Q: What does G0W0 with the Bethe-Salpeter equation (from r²SCAN) give for SnKS₃ [P1̄] (remark: estimated for the indirect exciton, with the direct one at 2.38 eV)?
A: The computed G0W0+BSE optical gap is 2.23 eV.

Q: What does G0W0 with the Wannier-Mott model (from r²SCAN) give for InTeS [P2₁/c] (remark: estimated for the indirect exciton, with the direct one at 1.71 eV, and with the binding by the Wannier-Mott model)?
A: The computed G0W0+BSE optical gap is 1.52 eV.

Task: estimate the G0W0 with the Bethe-Salpeter equation (from r²SCAN) result for AlSrSiN₃ [P2₁].
Answer: computed G0W0+BSE optical gap 4.90 eV, lowest direct excitonic transition energy from G₀W₀ and the Bethe–Salpeter equation 4.95 eV and computed E_b of the optical-gap exciton 0.46 eV

Q: What does G0W0 with the Wannier-Mott model (from r²SCAN) give for PbB₂Se₄ [I422] (remark: with the binding by the Wannier-Mott model)?
A: The computed G0W0+BSE optical gap is 2.91 eV and the lowest direct excitonic transition energy from G₀W₀ and the Bethe–Salpeter equation is 2.97 eV.